Task: estimate the HISS result for Ba(Sr) in Sr2PdCuAs2 (P-6m2) (1 out of 8) (remark: doubtful).
Answer: near-Fermi-level density of states (DOS, window half-width ≈ 0.4 eV) 0.193 states/eV per atom

Q: What does DFT-r2SCAN give for W(Sc) (next to 3 As, 2 S and 1 Sb) in Sc6SbAs3S2 (P-1) (1 out of 18)?
A: The near-Fermi-level density of states (DOS, window half-width ≈ 0.4 eV) is 0.327 states/eV per atom.

Q: What does DFT-HSE06 give for Sc3Pd2Ni (P-3m1)?
A: The near-Fermi-level density of states (DOS, window half-width ≈ 0.4 eV) is 0.528 states/eV per atom.

Q: What does DFT-PBEsol give for a neutral Si vacancy (site 2 of 3) in Sc2IrPd3Si4 (P-4m2) (40-atom cell)?
A: The near-Fermi-level density of states (DOS, window half-width ≈ 0.4 eV) is 0.459 states/eV per atom.

Task: estimate the HSE12s result for Hf4TaSe10 (P-3m1).
Answer: near-Fermi-level density of states (DOS, window half-width ≈ 0.4 eV) 0.186 states/eV per atom

Task: estimate the BEEF-vdW result for HfZr3MoC5 (R3m).
Answer: near-Fermi-level density of states (DOS, window half-width ≈ 0.4 eV) 0.248 states/eV per atom

Task: estimate the DFT-HSE06 result for La2Cu3Ga4Al (P-4m2).
Answer: near-Fermi-level density of states (DOS, window half-width ≈ 0.4 eV) 0.381 states/eV per atom

Task: estimate the r2SCAN+D3(BJ) result for Rh(Sb) (site 1 of 3) in δ-Sb2Te (1 out of 24).
Answer: near-Fermi-level density of states (DOS, window half-width ≈ 0.4 eV) 0.287 states/eV per atom

Q: What does DFT-HSE06 give for Zr6CoAs2 (P31m)?
A: The near-Fermi-level density of states (DOS, window half-width ≈ 0.4 eV) is 0.611 states/eV per atom.

Q: What does BLYP give for neutral In(Pt) (site 2 of 3) in Y2Pt4InGa3 (P-4m2) (30-atom simulation cell)?
A: The near-Fermi-level density of states (DOS, window half-width ≈ 0.4 eV) is 0.541 states/eV per atom.

Q: What does HISS give for MgYIn (P-62m)?
A: The near-Fermi-level density of states (DOS, window half-width ≈ 0.4 eV) is 0.183 states/eV per atom.

Task: estimate the r2SCAN+D3(BJ) result for neutral V(Mo) in MoSn5 (I4/mcm) (24-atom simulation cell).
Answer: near-Fermi-level density of states (DOS, window half-width ≈ 0.4 eV) 0.434 states/eV per atom

Task: estimate the DFT-HSE06 result for Zn(Hg) in RhHg2 (P4/mmm) (1 out of 16).
Answer: near-Fermi-level density of states (DOS, window half-width ≈ 0.4 eV) 0.282 states/eV per atom

Q: What does r2SCAN+D3(BJ)-ATM+SOC give for HfIn2 (P4/mmm)?
A: The near-Fermi-level density of states (DOS, window half-width ≈ 0.4 eV) is 0.659 states/eV per atom.

Task: estimate the BEEF-vdW result for neutral V(Au) (site 2 of 4) in Ba2Au5Ge3 (P-4m2) (30-atom simulation cell).
Answer: near-Fermi-level density of states (DOS, window half-width ≈ 0.4 eV) 0.354 states/eV per atom

Q: What does DFT-HSE06 give for Rh substituting for Ni in Ni3Si (Pm-3m) (1 in 24)?
A: The near-Fermi-level density of states (DOS, window half-width ≈ 0.4 eV) is 0.445 states/eV per atom.

Q: What does DFT-PBEsol give for C(N) in Zr2VPdN (P4/mmm) (1 out of 6) (remark: doubtful)?
A: The near-Fermi-level density of states (DOS, window half-width ≈ 0.4 eV) is 0.728 states/eV per atom, the near-E_F spin polarization is -4.84 %, the total spin magnetic moment of the cell is 1.794 μ_B and the highest spin moment of any atom is 0.796 μ_B.

Task: estimate the DFT (LDA) result for CdSc2In (C2/m).
Answer: near-Fermi-level density of states (DOS, window half-width ≈ 0.4 eV) 0.801 states/eV per atom

Q: What does vdW-DF-C09 give for MoIr5 (Amm2)?
A: The near-Fermi-level density of states (DOS, window half-width ≈ 0.4 eV) is 0.817 states/eV per atom.

Q: What does DFT-HSE06 give for TiIrPdCu (F-43m)?
A: The near-Fermi-level density of states (DOS, window half-width ≈ 0.4 eV) is 0.268 states/eV per atom.

Task: estimate the DFT-HSE06 result for Hg(Al) (next to 3 Al and 8 Cu) in eta2-AlCu (5% Hg substitution).
Answer: near-Fermi-level density of states (DOS, window half-width ≈ 0.4 eV) 0.187 states/eV per atom

Task: estimate the DFT-HSE06 result for Sr2CaAu (Pnma).
Answer: near-Fermi-level density of states (DOS, window half-width ≈ 0.4 eV) 0.732 states/eV per atom

Task: estimate the DFT-r2SCAN result for Cu3SnSb (P2_1/m).
Answer: near-Fermi-level density of states (DOS, window half-width ≈ 0.4 eV) 0.352 states/eV per atom, isotropic shear modulus μ (Hill approximation) 19.85 GPa, Hill-averaged Young's modulus 55.68 GPa, highest zone-center phonon frequency of the computed cell 180.4 cm⁻¹, Poisson's ratio (Hill) 0.403 and polycrystalline longitudinal sound velocity 3.804 km/s

Task: estimate the rev-vdW-DF2 result for Ag substituting for Pt (site 2 of 2) in La3IrPt2 (C2/m) (1 in 12).
Answer: near-Fermi-level density of states (DOS, window half-width ≈ 0.4 eV) 0.603 states/eV per atom

Task: estimate the r2SCAN+D3(BJ)-ATM result for neutral N(i) in Sc2Ti2Sn2O (I4/mmm) (35-atom simulation cell).
Answer: near-Fermi-level density of states (DOS, window half-width ≈ 0.4 eV) 0.731 states/eV per atom

Q: What does rVV10 give for Si substituting for Bi in GeBiTe3 (P21/m) (25% Si)?
A: The near-Fermi-level density of states (DOS, window half-width ≈ 0.4 eV) is 0.628 states/eV per atom.

Q: What does GAM give for Sc4Zr2Al2SiC (I4/mmm)?
A: The near-Fermi-level density of states (DOS, window half-width ≈ 0.4 eV) is 0.468 states/eV per atom, the isotropic shear modulus μ (Hill approximation) is 70.42 GPa, the Hill-averaged Young's modulus is 171.7 GPa, the Poisson's ratio (Hill) is 0.219, the polycrystalline longitudinal sound velocity is 7.223 km/s and the transverse elastic wave velocity in the polycrystal is 4.333 km/s.

Task: estimate the HSE12 result for Ir(Ta) in rock-salt TaC (1 out of 16).
Answer: near-Fermi-level density of states (DOS, window half-width ≈ 0.4 eV) 0.236 states/eV per atom

Task: estimate the HISS result for F(O) in Bi3Se3O (P6_3/m) (1 out of 4) (remark: doubtful).
Answer: near-Fermi-level density of states (DOS, window half-width ≈ 0.4 eV) 0.296 states/eV per atom

Q: What does DFT-r2SCAN give for Cr6Rh5Pt (Immm)?
A: The near-Fermi-level density of states (DOS, window half-width ≈ 0.4 eV) is 1.030 states/eV per atom, the near-E_F spin polarization is 20.72 % and the highest spin moment of any atom is 2.502 μ_B.

Task: estimate the r2SCAN+D3(BJ)-ATM result for Ti2AlC (R3m).
Answer: near-Fermi-level density of states (DOS, window half-width ≈ 0.4 eV) 0.395 states/eV per atom

Task: estimate the DFT-HSE06 result for a neutral Ni-on-Cu antisite (next to 12 Cu and 1 Ni) in NiAg2Cu4 (I4mm) (35-atom cell).
Answer: near-Fermi-level density of states (DOS, window half-width ≈ 0.4 eV) 0.252 states/eV per atom